aluminum interstitial in amorphous Ru$_{72}$B$_{28}$ (optimized from starting points in the largest free-volume pockets, avg. over sites) was studied in r2SCAN (remark: a learned potential made the glass), where its Bader charge of Al at rest equals 2.13 e, its Bader atomic volume of Al in the relaxed resting position equals 4.8 Å³, its magnetic moment of Al at its equilibrium site equals 0.0 Bohr magnetons and its d$_{NN}$ of Al at its relaxed site equals 2.24 Å.
Si–O bond cleavage in SiF$_3$-OSiH$_3$ (a cluster model of SiO$_2$) by H$_3$PO$_4$ together with H$_3$O⁺ in aqueous solution (with 3 extra water molecules treated explicitly, 1 mol L⁻¹ preassembled etchant, via an associative pathway) was studied in LC-ωPBE-D3(BJ)/SMD//B3LYP-D4 (remark: this method missed its lab check; the change with temperature is unreliable; rough, as its top isn't a saddle), where its base-10 logarithm of the per-bond Eyring rate in s⁻¹ at 80 °C and a pre-associated etchant concentration of 1 mol L⁻¹ equals 4.3 and its base-10 logarithm of the per-bond Eyring rate in s⁻¹ at 160 °C and a pre-associated etchant concentration of 1 mol L⁻¹ equals 4.2.